Simulation summary

According to HSE06@PBE, the (100) surface of Zn4Se2TeS in I-42m (14.2 Å film) has a calculated smallest direct gap of 1.523 eV.
At the r2SCAN level, vanadium-site Ti in rocksalt vanadium carbide in Fm-3m (1 of 16 replaced) shows a substitution energy of -0.9 eV.
At the WC level, a (111)-oriented L12 Fe3Pt surface (6.4 Å thick) shows a density of states within about 0.2 eV of the Fermi level of 1.284 states/eV per atom, a spin polarisation near the Fermi level of -59.55 % and a largest spin moment on one atom of 2.715 μB.
At the PBE level, a (100)-oriented tellurium trioxide surface in Pnma (13.2 Å thick) shows an ionization potential of 8.9 eV.
According to Stillinger-Weber (force field), a (110)-oriented zinc telluride surface in F-43m (17.5 Å thick) has a surface energy of 0.7 J/m2. Experimentally, it has a surface energy of 0.56 J/m² ((110) face, fracture energy, fracture experiments).
According to r2SCAN, a (11-20)-oriented ZrNbN2 surface in P-6m2 (9.2 Å thick) (remark: doubtful: it includes the strain energy of another functional's geometry) has a surface energy of 2.5 J/m2.
According to vdW-DF-C09, a neutral Si-site vacancy (site 8 of 8) in GeSi2 in P3m1 (periodic cell with 48 atoms) has a calculated gap between filled and empty levels of 0.000 eV.
According to PBE, a (101)-oriented slab of titanium dioxide (ca. 10 Å thick) has an ionization potential of 6.7 eV.
According to rev-vdW-DF2, a 2D form of HfTaSe4 in P2/m (1 layer thick) has a work function of 4.9 eV.
At the LDA level, Si-site Bi in Ge3Si3N8 in R3 (1 of 6 replaced) (remark: doubtful: the moment doesn't fit the electron count, so bands are partly filled on this k-mesh) shows a net spin moment of the cell of 0.778 μB and a largest spin moment on one atom of 0.093 μB.
According to LDA, the (100) surface of CrCS in Pmn21 (5.8 Å film) (remark: doubtful: the cells may differ in a second way, such as a distortion that only some of them made, so their differences needn't come from the stated change) has a magnetic moment of 0.3 μB/atom.
According to PET-OMat-S (machine-learned potential), NiAuSn6Bi2 in C2 has a bulk modulus of 50 GPa.